Computed values

DFT-r2SCAN predicts that Cs2WClBr5 [I4mm] has a D(E) averaged from about 0.4 eV below to about 0.4 eV above E_F of 0.857 states/eV per atom.

DFT-PBEsol predicts that the V_{Sb}^{0} defect in Ba3NiSb2O9 [P-3m1] (30 atoms/cell) (remark: doubtful: the moment doesn't fit the electron count, so bands are partly filled on this k-mesh) has a D(E) averaged from about 0.4 eV below to about 0.4 eV above E_F of 0.585 states/eV per atom, a spin polarization around the Fermi energy of -29.72 %, a net μ_spin per cell of 2.333 Bohr magnetons and a largest atomic spin magnetic moment of 0.520 Bohr magnetons.

r²SCAN+D3(BJ) gives Pd6Cu2Ge [P-62m] a D(E) averaged from about 0.4 eV below to about 0.4 eV above E_F of 0.524 states/eV per atom.

DFT-PBEsol predicts that the Sb_{Cu} defect in Ba2CuZnO4 [P4/mmm] (1 in every 4 substituted) has a D(E) averaged from about 0.4 eV below to about 0.4 eV above E_F of 0.273 states/eV per atom.

DFT-PBEsol gives the Eu_{La} defect in LTO La2NiO4 (dopant: Eu, 25%) a D(E) averaged from about 0.4 eV below to about 0.4 eV above E_F of 0.821 states/eV per atom, a spin polarization around the Fermi energy of 67.79 %, a net μ_spin per cell of 8.235 Bohr magnetons and a largest atomic spin magnetic moment of 6.409 Bohr magnetons.

DFT-PBEsol gives the Pd_{Pt} defect in Pt2NiAl3 [P-4m2] (1 in every 8 substituted) a D(E) averaged from about 0.4 eV below to about 0.4 eV above E_F of 0.508 states/eV per atom.

rev-vdW-DF2 predicts that the W_{Ti}^{0} defect (6-fold site) in Ti2W2C3 [R3m] (28 atoms/cell) has a D(E) averaged from about 0.4 eV below to about 0.4 eV above E_F of 0.407 states/eV per atom.

WC gives RhAg3Zn4 [P4/mmm] a D(E) averaged from about 0.4 eV below to about 0.4 eV above E_F of 0.255 states/eV per atom.

DFT (LDA) gives Fe2Ir4Pt3 [C2/m] (remark: not the ground state) a D(E) averaged from about 0.4 eV below to about 0.4 eV above E_F of 1.188 states/eV per atom, a spin polarization around the Fermi energy of 2.80 % and a largest atomic spin magnetic moment of 2.384 Bohr magnetons.

MS2 predicts that SrMg5In2 [Immm] has a D(E) averaged from about 0.4 eV below to about 0.4 eV above E_F of 0.382 states/eV per atom.

optPBE-vdW predicts that SrCa6Mg2 [P4/mmm] has a D(E) averaged from about 0.4 eV below to about 0.4 eV above E_F of 1.152 states/eV per atom.

DFT-PBEsol predicts that the V_{Pt}^{0} defect (4-fold site) in Ca2Pt3AlGe4 [P-4m2] (30 atoms/cell) has a D(E) averaged from about 0.4 eV below to about 0.4 eV above E_F of 0.403 states/eV per atom.

DFT-PBEsol gives Li substituting for Pd in PdTl2 [I4/mcm] (1 in 8) a D(E) averaged from about 0.4 eV below to about 0.4 eV above E_F of 0.406 states/eV per atom.

DFT-r2SCAN gives Nb substituting for W (site 1 of 2) in W4MoC5 [P-6m2] (1 in 16) a D(E) averaged from about 0.4 eV below to about 0.4 eV above E_F of 0.193 states/eV per atom.

r²SCAN+rVV10 predicts that the Pd_{Cu} defect in Sc4Rh2AuCu [R-3m] (1 in every 4 substituted) has a D(E) averaged from about 0.4 eV below to about 0.4 eV above E_F of 0.566 states/eV per atom.

HSEsol predicts that the Zr_{V} defect in VPd3 [Pm-3m] (1 in every 8 substituted) (remark: not the ground state; doubtful: the run may have ended in a false, metastable or unconverged electronic or spin state) has a D(E) averaged from about 0.4 eV below to about 0.4 eV above E_F of 0.431 states/eV per atom, a spin polarization around the Fermi energy of 48.86 %, a net μ_spin per cell of 11.79 Bohr magnetons and a largest atomic spin magnetic moment of 1.984 Bohr magnetons.

DFT-r2SCAN gives CoPd3Zr2Si4 [C222] a D(E) averaged from about 0.4 eV below to about 0.4 eV above E_F of 0.406 states/eV per atom, a spin polarization around the Fermi energy of 4.91 %, a Hill-averaged shear modulus G_H of 76.52 GPa, a Hill Young's modulus E_H of 199.5 GPa, a largest atomic spin magnetic moment of 1.244 Bohr magnetons and a mixing energy relative to Co2ZrSi2 and Pd2ZrSi2 in the I4/mmm structure of 13.66 meV/atom.

optB88-vdW gives SrCa5Ag6 [P2/m] a D(E) averaged from about 0.4 eV below to about 0.4 eV above E_F of 0.678 states/eV per atom.

HISS predicts that the Li_{Zn} defect (next to 2 Sc, 2 Y and 10 Zn) in YScZn6 [P4/mmm] (1 in every 24 substituted) has a D(E) averaged from about 0.4 eV below to about 0.4 eV above E_F of 0.231 states/eV per atom.

DFT-HSE06 predicts that the V_{Zn}^{0} defect (site 3 of 3) in Sr2Zn4GaSn3 [P-4m2] (30 atoms/cell) has a D(E) averaged from about 0.4 eV below to about 0.4 eV above E_F of 0.258 states/eV per atom.

DFT-HSE06 gives the V_{Ir}^{0} defect (site 1 of 2) in TaWIr6 [P-6m2] (24 atoms/cell) a D(E) averaged from about 0.4 eV below to about 0.4 eV above E_F of 0.336 states/eV per atom.

DFT-PBEsol predicts that the V_{O}^{0} defect in Ba2SrMgO [P4/mmm] (30 atoms/cell) has a D(E) averaged from about 0.4 eV below to about 0.4 eV above E_F of 0.867 states/eV per atom.

DFT-HSE06 predicts that AuCu3Sn2Bi2 [P3m1] has a D(E) averaged from about 0.4 eV below to about 0.4 eV above E_F of 0.363 states/eV per atom.

DFT-HSE06 gives the P_{Cu}^{0} defect (site 2 of 2) in Zr2Cu2GeSiP2 [P-4m2] (32 atoms/cell) a D(E) averaged from about 0.4 eV below to about 0.4 eV above E_F of 0.215 states/eV per atom.